Computed values

With r²SCAN+rVV10, we obtain for Ti diffusion along the coincidence interface of Ru(0001) with two sheets of graphene (matched at 13:16 surface cells, rotated by 13.9°, graphene strained by -1% and -1%) (remark: the same calculation in r2SCAN missed its lab check; an idealized interface) a ΔE_seg (reference: most stable solute site in bulk Ru, negative = segregation favored) of -0.93 eV.
With PBEsol, we obtain for Mo diffusion along the coincidence interface of Ru(0001) with β-Si3N4(0001) (matched at 25:3 surface cells, rotated by 30°, Si3N4 strained by 2.6% and 2.6%) (remark: the same calculation in r2SCAN missed its lab check; an idealized interface) a ΔE_seg (reference: most stable solute site in bulk Ru, negative = segregation favored) of -0.50 eV.
With PBEsol, we obtain for B diffusion along the coincidence interface of Ru(0001) with Ta-terminated WC-type TaN(0001) (matched at 16:13 surface cells, rotated by 13.9°, TaN strained by 2.2% and 2.2%) (remark: the same calculation in r2SCAN missed its lab check; an idealized interface) a ΔE_seg (reference: most stable solute site in bulk Ru, negative = segregation favored) of -1.73 eV.
With RPBE, we obtain for boundary diffusion of C in hcp Ru along the (112̄2)[11̄00] symmetric tilt boundary (remark: the same calculation in r2SCAN missed its lab check) a ΔE_seg (reference: most stable solute site in bulk Ru, negative = segregation favored) of -0.79 eV.